First-principles data

Within rev-vdW-DF2, Mo(111) with subsurface interstitial C (1.9 C atoms/nm², most stable site 2.15 to 4.3 Å deep) is found to have a height of C above the clean surface's top atoms of -4.25 Å, a distance from C to the nearest Mo of 1.96 Å and a Bader charge of C of -1.40 e.

subsurface interstitial C under the Ni-terminated δ-Ni2Si(100) surface (axes b < a < c, 1.9 C atoms/nm², most stable site 2.15 to 4.3 Å deep) was studied in rev-vdW-DF2, where its height of C above the clean surface's top atoms equals -4.54 Å, its distance from C to the nearest Si equals 1.84 Å, its distance from C to the nearest Ni equals 1.91 Å and its Bader charge of C equals -1.74 e.